BiIn2O3F3 [Pca21] / DFT (r2SCAN) / density ρ: 7.50 g/cm^3 / decomposition energy (negative if stable): 31 meV per atom / cohesion energy: 4.19 eV/atom
Rb4Y2CdHfO8 [Cmce], (001) surface / band alignment in G0W0 (on r²SCAN's bands) / G₀W₀ ionization energy (IE) of the lowest-energy facet: 2.33 eV / electron affinity χ at the G_0W_0 level: -2.67 eV